DFT results

Formula	Method	Remark	Reaction energy (each species adsorbed separately) [eV]
H-transfer step from adsorbed Ir(CH2CHCH2) to the Ir(100) surface, Ir(CH2CHCH2)* → Ir(CH2CHCH)* + H*	RPBE//rev-vdW-DF2	this method puts whole depositions too far uphill	-0.25